Computed values

| crystal | symmetry | case | functional | remark | result |
|---|---|---|---|---|---|
| amorphous In-Ga-Zn oxide (In:Ga:Zn = 4:2:3) | - | In atom (neighbours O at 2.08, 2.11, 2.12, 2.19 and 2.19 Å; nearest metal Ga at 2.97 Å; 2.96 Å from the defect) at an O vacancy (charge +1; the missing O was bonded to 1 In and 2 Ga; nearest metals Ga at 1.8 Å, In at 1.9 Å, Ga at 2.9 Å, In at 3.0 Å and Zn at 3.3 Å) | LAK on r2SCAN geometries | a learned potential made the glass; this form is never the stable one in HSE06 | net s spin on the atom (in its PAW sphere) -0.002 electrons; net p spin on the atom (in its PAW sphere) -0.003 electrons; net d spin on the atom (in its PAW sphere) -0.001 electrons |
| hydrogen interstitial defect in a-In-Zn-O, In/Zn = 1/2 | - | 156-atom sample no. 1 | HSE06 (relaxed in HSE06) | a learned potential made the glass; not checked against measurements; the RPA puts such levels lower in energy | transition level below conduction band (+1/-1, between each charge's most stable site, counting only the hydride at -1) -1.02 eV; transition level below conduction band (+1/-1, between each charge's most stable site) -0.85 eV |
| amorphous In-Ga mixed oxide with a molar In-to-Ga ratio of 1:5 | - | Ga atom (bonded to 4 O; to 5 O without the defect; 2.17 Å from the defect) at an O vacancy (charge 0; the missing O was bonded to 3 Ga; nearest metals Ga at 1.5 Å, Ga at 1.6 Å, Ga at 2.2 Å, Ga at 3.5 Å and Ga at 3.9 Å) | LAK on r2SCAN geometries | such values missed their lab check; a learned potential made the glass | quadrupole coupling C_Q of ⁷¹Ga -12.9 MHz |
| reaction 2 MoOF4(g) + 3/4 Si2H6(g) → Mo(s) + MoO2F2(g) + 3/2 SiF4(g) + 9/4 H2(g) | - | - | RPBE//rev-vdW-DF2 | this method missed its lab check, putting depositions too far uphill | electronic reaction energy -5.23 eV; reaction free energy with each gas at 1 bar (200 °C) -6.23 eV; reaction free energy with each gas at 1 bar (300 °C) -6.42 eV; reaction free energy with each gas at 1 bar (400 °C) -6.62 eV |
| Cl on O's site in amorphous In-Ga-Zn oxide (In:Ga:Zn = 3:1:1) | - | - | HSE06 (relaxed in HSE06) | a learned potential made the glass; not checked against measurements | standard deviation over sites of the reaction energy of filling the O vacancy (from ½Cl2, charge 0 when empty and +1 when filled, Fermi level at the conduction band minimum) 0.61 eV; standard deviation over sites of the reaction energy of filling the O vacancy (from ½Cl2, charge +2 when empty and +1 when filled, Fermi level at the conduction band minimum) 0.57 eV |
| polar o-HfO2 co-doped on the cation sublattice with In (12.5%) and Nb (12.5%) | - | stress-free, one quasi-random Hf24In4Nb4O64 cell | r2SCAN | not checked against measurements | Hill bulk modulus 188 GPa; Hill shear modulus 105 GPa |
| abstraction reaction YCl3 + H → YCl2 + HCl in the gas phase | - | - | transition-state theory with Eckart tunneling on r2SCAN-D4//ωB97X-D3(BJ) | not checked against measurements | log10 of the rate constant in cm³ molecule⁻¹ s⁻¹ (100 °C, high-pressure limit) -19.3; log10 of the rate constant in cm³ molecule⁻¹ s⁻¹ (200 °C, high-pressure limit) -16.7; log10 of the rate constant in cm³ molecule⁻¹ s⁻¹ (300 °C, high-pressure limit) -15.0; log10 of the rate constant in cm³ molecule⁻¹ s⁻¹ (400 °C, high-pressure limit) -14.0 |
| Ge(100)-(2×1) with one OH and one H coadsorbed on each dimer in a non-alternating arrangement along the row | - | Cl atom (in BCl2; bonded to B; one of 2 alike) of the adsorbed product of the step O-H* + BCl3 → O-BCl2* + HCl, coverage 0.78 per nm² | r2SCAN on r2SCAN+rVV10 geometries | the product may have lower forms | Bader charge of Cl (ground state) -0.70 e; Bader charge of Cl (with the core hole, counting its charge) 0.06 e; adsorbate's gain of Bader electrons with the core hole (which overstates the charge transfer) 0.17; range of the initial-state Cl 2p3/2 shifts over the like atoms (highest less lowest) 0.12 eV |
| MgO | Fm-3m | Zr on Mg's site | DD-RSH-CAM | less sure for a partly filled d or f shell; the host's gap may be too wide | transition level above valence band (+2/+1) 6.24 eV; transition level below conduction band (+2/+1) 2.28 eV; transition level above valence band (+1/0) 7.27 eV; transition level below conduction band (+1/0) 1.26 eV; transition level above valence band (0/-1) 8.18 eV; transition level below conduction band (0/-1) 0.35 eV |
| the gas-phase protolysis Rh(acac)3 + CH3OH → Rh(CH3O)(acac)2 + Hacac | - | Hacac: acetylacetone (enol), acac: acetylacetonate | r2SCAN-D4//ωB97X-D3(BJ) | the same calculation in ωB97M-V missed its lab check on activation energies; the saddle lies below the separated products | activation enthalpy at 298 K (from separated reactants, singlet path) 64.2 kJ/mol |
| TaC (tantalum monocarbide) | Fm-3m | random substitution of tantalum by silicon, 2.9 per 100 lattice sites, or 6% of the Ta sites | PBEsol | - | density 14.1 g/cm³; volume change from the perfect crystal with as many sites (uncertain by 0.5 points or more) -0.9 % |
| clean Si(001)-2x1 with its in-plane lattice constant changed by +3.0% | - | reaction P (second layer) + Si (top layer) → P (top layer) + Si (second layer) (direct exchange between the top two layers; the two bonded atoms swap places directly, with no adatom or vacancy to help), 2.51 nm² cell | RPBE//r2SCAN+rVV10 | not checked against measurements; a bare dimer is flat rather than buckled in some state; on this stretched face a flat dimer may be lower | activation barrier 1.28 eV |